First-principles data

- CoFe₃Ni (space group R3m): revTPSS density of states within about 0.2 eV of the Fermi energy 1.078 states/eV per atom, DOS spin polarization near EF -46.47 %, largest on-site spin moment 2.474 Bohr magnetons
- MoB-type BW: PBE density of states within about 0.2 eV of the Fermi energy 0.309 states/eV per atom